compound	symmetry	system	method	remark	result
initially clean Al(111) surface with H at a coverage of 3.6 × 10¹⁴ cm⁻²	-	recoil ejection of AlH from the surface, kick along the outward normal to the group AlH as a whole, which has 6 Al-Al bonds to the surface and whose Al lies 1.61 Å below the highest atom, 0.83 nm² cell at 0 K	r²SCAN	-	average Al–Al bond distance to the substrate before the kick 2.83 angstrom; intra-group Al-H bond length in the unkicked structure 1.61 angstrom; total QTAIM charge of the group prior to recoil 0.23 e; net atomic charge from Bader analysis of the Al atom about to be kicked 0.91 e; mean Bader charge on the bonded Al neighbors before the kick 0.05 e
single Bi atom on freestanding pristine monolayer 1T-ZrS₂	-	-	RPBE on r²SCAN+rVV10 geometries	not checked against measurements; may not be converged	ΔE‡ for passage through the sheet from the most stable site 3.05 eV
wurtzite ZnO	P63mc	Cu on Zn's site, charge +1, 2 unpaired electrons, no free-carrier scattering, 1e20 defects/cm³	HSE06 (partly with r²SCAN force constants) + T-matrix and Boltzmann transport	the same calculation in r2SCAN missed its lab check on dopants that give free carriers; the defect's scattering is probably a little low; leaves out scattering by the defect's spin or reorientation; the change in the bonds probably reaches beyond the atoms calculated; from a small supercell, whose images affect the defect strongly	average phonon-defect scattering rate at 1.5 THz due to force-constant changes only 10 ns⁻¹; average phonon-defect scattering rate at 2 THz due to force-constant changes only 36 ns⁻¹; average phonon-defect scattering rate at 3 THz due to force-constant changes only 30 ns⁻¹; average phonon-defect scattering rate at 4 THz due to force-constant changes only 28 ns⁻¹
the second transition state in the aqueous cleavage of the Si-O bond of Si(OSiH3)(OH)2-OSiH3 (a cluster model of SiO2) by HF2⁻	-	no further explicit waters, etchant at 1 mol/L, associative path; at this point: Si-O breaks and H transfer	ωB97M-V/SMD//B3LYP-D4	-	bond order (Wiberg) of the Si–O linkage to the departing fragment 0.25; partial charge on the central Si from IAO population analysis 1.94 e; IAO charge q(O) of the leaving atom -0.91 e
isolated slab with 6 metal-atom layers built from bulk P21/c ZrO₂ in the (001) orientation	-	2×1 cell, bare, doped with 1 Ce for Zr per 54 Å² cell, dopants in the second cation layer	PBEsol on r²SCAN+rVV10 geometries	the same calculation in r2SCAN+rVV10 missed its lab check	ΔE_seg(Ce) relative to the middle of the film, < 0 if favorable -0.344 eV per Ce
sapphire (aluminum(III) oxide)	-	arsenic at the oxygen position, net spin 0 μB at charge +5 and 1 μB at charge +4	DD-r²SCAN	it has rearranged away from the named sites; an unsure charge correction; such values missed their lab check	reorganization energy in charge state +5, from the optimized geometry of charge state +4 1.31 eV; Huang–Rhys factor on the q = +5 potential energy surface, starting from the q = +4 structure 20; ħΩ (charge +5, +5/+4 configuration coordinate) 56 meV; reorganization energy in charge state +4, from the optimized geometry of charge state +5 1.34 eV; Huang–Rhys factor on the q = +4 potential energy surface, starting from the q = +5 structure 20; ħΩ (charge +4, +5/+4 configuration coordinate) 58 meV
MeCp-precovered Ir(111) (1.9 ligands/nm²) with adsorbed CH₃CH₂I	-	1.61 nm² cell	r²SCAN+rVV10//rev-vdW-DF2	the same calculation in rev-vdW-DF2 missed its lab check on clean surfaces; the clean surface's cell may differ in width	change in adsorption energy relative to the clean surface (positive = weaker binding) 0.27 eV
SiCl₄* dissociation into SiCl₃* and Cl* on the Si-terminated (112) surface of tetragonal WSi₂ with 2.4 preadsorbed O atoms per nm²	-	1.24 nm² cell	harmonic transition-state theory on rev-vdW-DF2	this method missed its lab check on clean surfaces' barriers; the surface itself rearranges; the layer has a lower arrangement that the search missed; counts from the reactant's rearranged layer; the top may be too high, as its layer is in a higher form than the reactant's	base-10 logarithm of the per-site reverse rate constant in s⁻¹ at 300 °C and unit coverages -8.8
Pd₂Al₃	No. 164	isolated 1.17 nm thick (10-10) slab, 10 atomic layers, both faces Al-terminated, 300 K, current along [1-210], by projection on atomic spheres	r²SCAN	-	G_layer/G_total (ballistic, layer 1 from the top, Al) 2.6 %; fraction of the ballistic conductance carried by layer 2 from the top (Al/Pd) 13.0 %; fraction of the ballistic conductance carried by layer 3 from the top (Al/Pd) 15.0 %; G_layer/G_total (ballistic, layer 4 from the top, Al) 1.9 %; fraction of the ballistic conductance carried by layer 5 from the top (Al/Pd) 17.4 %
monoclinic gallium sesquioxide	-	complex of sulfur at the oxygen position and hydrogen in an interstitial position, on the O site with 3 Ga neighbours at a mean 1.91 Å, net spin 0 μB at charge +3 and 1 μB at charge +2	HISS	a lower electronic state was found; one charge is never the lowest (negative U); the pair isn't bound at some charges; from an extrapolated curve; such values missed their lab check	reorganization energy in charge state +2, from the optimized geometry of charge state +3 2.88 eV
Al vacancy near the heterointerface of Al₀.₂₅Ga₀.₇₅N grown pseudomorphically on GaN(0001)	-	1.6 Å into the Al0.25Ga0.75N from interface 1, the Ga face, (0001), of GaN against Al0.25Ga0.75N, at a site bonded to 4 N	HSE	one site in one model; a metastable level; the defect moves or rebonds away from this site; this method missed its lab check	thermodynamic charge-state transition energy (+3/+2) from the valence band top of GaN 0.96 eV; E_C − E_t (+3/+2, GaN) 2.25 eV; thermodynamic charge-state transition energy (+3/+2) from the valence band top of Al₀.₂₅Ga₀.₇₅N 1.16 eV; E_C − E_t (+3/+2, Al₀.₂₅Ga₀.₇₅N) 2.56 eV
Al(N(CH3)2)2(Me-amd) adsorbed on Al-terminated NiAl(100)	-	Me-amd: N,N'-dimethylacetamidinate	optB88-vdW//rev-vdW-DF2	the same calculation in rev-vdW-DF2 missed its lab check on binding energies	harmonic-oscillator adsorption free energy at 10 Pa, 200 °C -2.29 eV; harmonic-oscillator adsorption free energy at 10 Pa, 300 °C -1.90 eV; harmonic-oscillator adsorption free energy at 10 Pa, 400 °C -1.51 eV
amorphous oxide with a metal composition of In:Ga:Zn = 1:1:4	-	O atom (of a hydroxyl; neighbours Zn at 1.97 Å (which has 5 O), Zn at 2.07 Å (5 O), Zn at 2.09 Å (5 O); H at 0.970 Å; 0.97 Å from the defect) at interstitial H (charge +1; as a hydroxyl; nearest metals Zn at 2.4 Å, Zn at 2.4 Å, Zn at 2.5 Å, Zn at 2.7 Å and In at 2.7 Å), 1 eV broadening, energy scale calibrated to ZnO's measured peak	r²SCAN with half a core hole	such values missed their lab check; a learned potential made the glass	O K-edge absorption onset at a cross section of 0.25 Mb 533.68 eV; O K-edge absorption centroid position in the 528–548 eV window 540.39 eV; location of the 1st of 2 maxima in the O K-edge absorption cross-section 539.5 eV; E_peak (O K-edge XAS, 2nd of 2 peaks) 543.5 eV
elemental ruthenium	No. 194	Cu-Cl complex (substitutional Cu and off-center substitutional Cl on two Ru sites), 96-site supercell, 2.73 Å apart, on lattice sites 2.65 Å apart, sharing 2 host neighbours, Cl beside 4 Ru	PBEsol on rescaled r²SCAN geometries	the same calculation in r2SCAN missed its lab check on indium's pairs in Cu and Ag; may include binding to the vacancy beside Cl	E_b (positive if bound) 0.382 eV
amorphous SiO₂ on single-layer MoS₂	-	Mo atom (bonded to 1 F at 2.20 Å and 5 S at 2.37 to 2.39 Å; bonded to the added F; 3.1 Å into the monolayer MoS2 from the other interface) at an S vacancy with added 2 F (charge 0; 0.8 Å into the monolayer MoS2 from the interface) in a stack	r²SCAN ΔSCF on HSE06+D3(BJ) geometries	atoms' shifts narrowly missed their lab check; one small model of the interface	Mo 3d CLS referenced to the mean line inside the monolayer MoS₂ without the defect 0.39 eV
a-Nb₂O₅	-	reaction Nb-O + H2S → Nb-SH + H-O of one molecule with one Nb-O bond, at one 1.83 Å bond picked for a low product, with the attacked Nb bonded to 5 O, and the leaving O to 2 Nb at an angle of 109° to the bond	r²SCAN+rVV10	a learned potential made the glass	zero-point correction ΔE_ZPE for the intact molecule adjacent to the bond before reaction (vs. isolated molecule and pristine glass) 0.11 eV
Si2N2O on Si(001)	-	Si dangling bond (backed by three Si, a centre of the Pb family) with added Cl near the interface, 0.9 Å into the Si from interface 1	HSE	one site in one model; shallow levels aren't counted; a lower structure may be missing	charge state stable for all Fermi levels in the Si band gap 0.00 e
Ge4Se3S	P-1	Mo on Ge's site, an ordered alloy, on the 2i site with 1 S + 2 Se neighbours at a mean 2.53 Å	DD-RSH-CAM	a charge may not be stable	lowest stable charge state -2 e
amorphous InGaO_x (In/Ga = 1/5)	-	O atom (bonded to 3 Ga; 3.91 Å from the defect) at interstitial H (charge -1; as H on metal; nearest metals Ga at 1.5 Å, In at 2.5 Å, Ga at 2.8 Å, Ga at 2.9 Å and Ga at 3.2 Å)	r²SCAN	such values missed their lab check; a learned potential made the glass; usually not the lowest form at this charge	C_Q (e²qQ/h) of ¹⁷O 6.51 MHz; EFG tensor asymmetry 0.54
gaseous GaCl2(hfac)	-	name: dichloro(hexafluoroacetylacetonato)gallium	G0W0@ωB97X-D3(BJ)//ωB97X-D3(BJ)	not checked against measurements	electron binding energy of occupied level 32, numbered downward from the highest with degenerate levels taken together 39.0 eV
amorphous Ga-Zn oxide (Ga:Zn = 2:1)	-	48 Ga atoms, defect-free, quenched sample 7	r²SCAN with semicore states	such values missed their lab check; a learned potential made the glass	mean absolute ⁷¹Ga quadrupolar coupling constant C_Q over all sites 18.2 MHz; site-averaged magnitude of the ⁷¹Ga NMR quadrupolar coupling C_Q (42 sites with 4 O in the first coordination shell) 17.9 MHz; site-averaged magnitude of the ⁷¹Ga NMR quadrupolar coupling C_Q (6 sites with 5 O in the first coordination shell) 20.4 MHz
wurtzite gallium mononitride	-	complex of iron at the gallium position and beryllium in an interstitial position, charge +2, Cs symmetry, local vibrational mode: the 2nd highest of 5	HSE06 at r²SCAN's lattice	-	harmonic wavenumber 835 cm-1
c-boron nitride	-	zinc at the boron position, net spin 2 μB at charge +1 and 1 μB at charge 0	HSE	such barriers missed their lab check, and real ones can be far lower	height of the crossing point above the initial-state minimum in the configuration coordinate diagram, hole capture at q = 0 0.02 eV; Marcus barrier for valence-band hole capture by the 0 charge state 0.02 eV
Al₂O₃ film on the Ge(001) substrate	-	Al atom (bonded to 5 O at 1.76 to 2.08 Å; 3.6 Å from the defect's centre; 4.5 Å into the amorphous Al2O3 from the interface) at an O vacancy (charge +2; 3.5 Å into the amorphous Al2O3 from the interface) in a stack	r²SCAN ΔSCF on HSE06 geometries	atoms' shifts narrowly missed their lab check; one small model of the interface; includes a wider rearrangement of the stack; the frozen core made Al's shifts 12% off in test molecules	ΔE_B(Al 2p) referenced to the average line position inside the a-Al₂O₃ layer without the defect 1.10 eV